## NbRe5 in Cmmm
GGA-PBE results
remark: doubtful: it includes the strain energy of another functional's geometry
formation enthalpy: 0.15 eV/atom

## Sr2MnRePb4 in I-4m2
GGA-PBE results
formation enthalpy: 0.16 eV/atom

## Mg2Pb2As3P in R3m
PW91 results
remark: doubtful: it includes the strain energy of another functional's geometry
formation enthalpy: -0.12 eV/atom

## BaMnSb2 in I4/mmm
GGA-PBE results
remark: doubtful: it includes the strain energy of another functional's geometry
formation enthalpy: -0.53 eV/atom